Simulation summary

N at the Σ5 (310)[001] symmetric tilt grain boundary in fcc Ir, interstitial, 1.07 solute atoms per nm² / r2SCAN / shortest N-Ir contact: 1.93 angstrom / N solute Bader net charge: -0.88 e / expansion normal to the boundary relative to the clean boundary: 0.05 angstrom